Simulation summary

Compound; Space group; System; Method; Remark; Result
Rh3Ge2; P-3m1; Al substituting for Ge, 1 in 12; N12; doubtful: it includes the strain energy of another functional's geometry; energy of substitution -0.2 eV
orthorhombic GaVHf; Imma, #74; -; optB88-vdW; -; density of states within about 0.4 eV of the Fermi energy 0.915 states/eV per atom
NbV2; P63/mmc; (10-10) surface, 8.7 Å film; PBEsol; -; electron work function 4.2 eV
orthorhombic Li5NBr2; Immm, #71; (010) face, 9.0 Å film; HISS; -; ionisation energy 3.7 eV